According to DFT-PBE, NiNbSi [F-43m] (-1.5% isotropic strain within the (111) plane) has an electronic density of states near the Fermi level (within about 0.2 eV) of 0.943 states/eV per atom, a mean carrier speed at the Fermi energy of 3.092 10⁵ m/s, a strain energy of 6.166 meV/atom and an average in-plane normal stress (+ tensile, − compressive) of -4.320 GPa.